Formula & System & Functional & Remark & D_0 [eV] \\
\hline
removal of PH₃ from gaseous BCl(PH₃) to leave BCl & - & PBE0-D3(BJ)//ωB97X-D3(BJ) & not checked against measurements; a ground state's spin is unsure; the neutral has a lower form & 0.10 \\
removal of CF₃CH₂ from gaseous CF₃CH₂OCF₂CHF₂ to leave CHF₂CF₂O & parent molecule: 1,1,2,2-tetrafluoroethyl 2,2,2-trifluoroethyl ether & PBE0-D3(BJ)//ωB97X-D3(BJ) & not checked against measurements & 3.70 \\
gas-phase dissociation SiBr(NMe2) → Si(NMe2) + Br & - & B2GP-PLYP-D3(BJ)//ωB97X-D3(BJ) & not checked against measurements & 3.77 \\
removal of SiH₃ from gaseous Ti(SiH₃)₄ to leave Ti(SiH₃)₃ & - & ωB97M-V//ωB97X-D3(BJ) & not checked against measurements & 1.57 \\
the gas-phase dissociation RhBr3 → RhBr2 + Br & - & r²SCAN-D4//ωB97X-D3(BJ) & not checked against measurements; a ground state's spin is unsure & 1.99 \\
vapor-phase elimination of atomic F from CF₃CHFCF₃ to give CF₃CHCF₃ & parent molecule: 1,1,1,2,3,3,3-heptafluoropropane & ωB97M-V//ωB97X-D3(BJ) & not checked against measurements & 4.66 \\
the gas-phase dissociation BF2I → BFI + F & - & B2GP-PLYP-D3(BJ)//ωB97X-D3(BJ) & not checked against measurements & 7.04 \\
gas-phase dissociation GeMe3(CH2Ph) → GeMe3 + CH2Ph & - & r²SCAN-D4//ωB97X-D3(BJ) & not checked against measurements & 2.68 \\
gas-phase dissociation TiCpCl3 → TiCl3 + Cp & - & B2GP-PLYP-D3(BJ)//ωB97X-D3(BJ) & not checked against measurements & 3.52 \\
unimolecular gas-phase decomposition of Zn(SH) to Zn + SH & - & PBE0-D3(BJ)//ωB97X-D3(BJ) & not checked against measurements & 1.32 \\
the gas-phase dissociation PHEt → PH + C2H5 & - & B2GP-PLYP-D3(BJ)//ωB97X-D3(BJ) & not checked against measurements & 2.69 \\
gas-phase dissociation ZnEt2(OH2) → ZnEt(OH2) + C2H5 & - & PBE0-D3(BJ)//ωB97X-D3(BJ) & not checked against measurements & 2.75 \\
vapor-phase elimination of atomic Cl from NbCl₅(NH₃) to give NbCl₄(NH₃) & - & ωB97M-V//ωB97X-D3(BJ) & not checked against measurements & 2.80 \\
vapor-phase elimination of atomic H from InHF to give InF & - & ωB97M-V//ωB97X-D3(BJ) & not checked against measurements & 0.72 \\
the gas-phase dissociation InH2(NHtBu) → InH2 + NHtBu & - & ωB97M-V//ωB97X-D3(BJ) & not checked against measurements & 3.03 \\
the gas-phase dissociation As(NMe2)2 → As(NMe2) + NMe2 & - & ωB97M-V//ωB97X-D3(BJ) & not checked against measurements; a ground state's spin is unsure & 2.34 \\
removal of CO from gaseous W(CO)₄ to leave W(CO)₃ & - & B2GP-PLYP-D3(BJ)//ωB97X-D3(BJ) & not checked against measurements & 1.98 \\
removal of H₂O from gaseous MoO₂Cl₂(OH₂) to leave MoO₂Cl₂ & - & ωB97M-V//ωB97X-D3(BJ) & not checked against measurements & 0.35 \\
removal of CO from gaseous IrCl(CO)₃ to leave IrCl(CO)₂ & - & B2GP-PLYP-D3(BJ)//ωB97X-D3(BJ) & not checked against measurements & 1.51 \\
vapor-phase elimination of atomic F from C₂F₅CH₂OH to give CF₃CFCH₂OH & parent molecule: 2,2,3,3,3-pentafluoro-1-propanol & B2GP-PLYP-D3(BJ)//ωB97X-D3(BJ) & not checked against measurements & 4.95 \\
gas-phase dissociation AlMe2(GeH3) → AlMe(GeH3) + CH3 & - & ωB97M-V//ωB97X-D3(BJ) & not checked against measurements & 3.54 \\
the gas-phase dissociation FeCpMe(CO) → FeMe(CO) + Cp & - & r²SCAN-D4//ωB97X-D3(BJ) & not checked against measurements & 3.18 \\
vapor-phase elimination of atomic H from N₂H to give N₂ & parent molecule: diazenyl radical & r²SCAN-D4//ωB97X-D3(BJ) & not checked against measurements; the neutral has a lower form & -0.04 \\
vapor-phase elimination of atomic S from MoOS₂ to give MoOS & - & PBE0-D3(BJ)//ωB97X-D3(BJ) & not checked against measurements & 4.11 \\
vapor-phase elimination of atomic Br from BBr₃ to give BBr₂ & - & CCSD(T)//ωB97X-D3(BJ) & not checked against measurements & 4.19 \\
vapor-phase elimination of atomic Cl from HfCl₂(NH₂) to give HfCl(NH₂) & - & PBE0-D3(BJ)//ωB97X-D3(BJ) & not checked against measurements; the spin-orbit correction may lower a closed shell slightly too much & 5.30 \\
removal of PF₃ from gaseous Mo(CO)₄(PF₃) to leave Mo(CO)₄ & - & ωB97M-V//ωB97X-D3(BJ) & not checked against measurements & 1.48 \\
gas-phase dissociation Al(NEt2)3 → Al(NEt2)2 + NEt2 & - & r²SCAN-D4//ωB97X-D3(BJ) & not checked against measurements & 3.61 \\
the gas-phase dissociation InMe(NMe2) → In(NMe2) + CH3 & - & PBE0-D3(BJ)//ωB97X-D3(BJ) & not checked against measurements & 0.81 \\
removal of SH from gaseous SiCl(SH) to leave SiCl & - & B2GP-PLYP-D3(BJ)//ωB97X-D3(BJ) & not checked against measurements & 3.60 \\
vapor-phase elimination of atomic F from SnF₃Cl to give SnF₂Cl & - & ωB97M-V//ωB97X-D3(BJ) & not checked against measurements & 4.56 \\
gas-phase dissociation ZnEt(NH2) → Zn(NH2) + C2H5 & - & ωB97M-V//ωB97X-D3(BJ) & not checked against measurements & 3.00 \\